BeSe<sub>4</sub>Zn<sub>3</sub> (space group I-42m), (102) face
functional: RPBE
RPBE ΔE<sub>ads</sub>(*H): 1.89 eV

HfN<sub>2</sub>Ti (space group P4/mmm), (001) face
functional: DFT (r2SCAN)
γ<sub>surf</sub>: 1.63 J/m2

PtSiZr (space group Pnma), (210) face
functional: the study of adsorption in HSE06 (starting from r²SCAN's structures)
H adsorption energy (HSE06): -0.512 eV

AgCd<sub>2</sub>GaS<sub>2</sub>Te<sub>2</sub> (space group Cm), start: HSE06
functional: G₀W₀@HSE06
minimum direct G0W0 band gap (HSE06 starting point): 0.98 eV
G0W0 offset of the lowest direct gap above the band gap (HSE06 starting point): 0.00 eV